Computed values

Q: What does DFT-HSE06 give for ZrFeC$_2$ (space group P4/nmm) (remark: doubtful: a missing or small moment may come from starting with too little spin, or none)?
A: The DOS near E$_F$ (about ±0.2 eV) is 0.203 states/eV per atom.